formula & case & theory & remark & result \\
\hline
a free-standing (-111) film of 6 cation layers cut from monoclinic (P21/c) HfO2 & bare, doped with 1 La for Hf and 1 F for O per 44 Å² cell, dopants in the middle layers & one-shot HSE06 on r2SCAN+rVV10 orbitals and geometries & not checked against measurements & solution energy (taking up hexagonal La2O3 and HF and giving off monoclinic HfO2 and H2O) 0.402 eV per La \\
isolated slab with 6 metal-atom layers built from bulk P42/nmc Hf$_{0.5}$Zr$_{0.5}$O$_{2}$ in the (101) orientation & indexed on a 3.6 × 3.6 × 5.2 Å cell, Hf and Zr in alternate planes, bare, doped with 1 La for Hf and 1 interstitial H per 45 Å² cell, dopants in the outermost cation layer & r2SCAN+rVV10 & not checked against measurements & ΔE$_{sol}$ (host + hexagonal La$_{2}$O$_{3}$ + H$_{2}$O → doped host + monoclinic HfO$_{2}$) -2.504 eV per La; ΔE$_{vac}$(doped) − ΔE$_{vac}$(undoped) with ΔE$_{vac}$ taken as dopant-side face minus far face -1.23 eV \\
vacuum-separated ZrO$_{2}$ ($\bar{1}$11) slab containing 6 cation layers and constructed from the monoclinic structure (space group P21/c) & bare, doped with 1 La for Zr and 1 interstitial H per 44 Å² cell, dopants in the second cation layer & r2SCAN on r2SCAN+rVV10 geometries & not checked against measurements & ΔE$_{sol}$ (host + hexagonal La$_{2}$O$_{3}$ + H$_{2}$O → doped host + monoclinic ZrO$_{2}$) 0.732 eV per La; ΔE$_{vac}$(doped) − ΔE$_{vac}$(undoped) with ΔE$_{vac}$ taken as dopant-side face minus far face 0.61 eV \\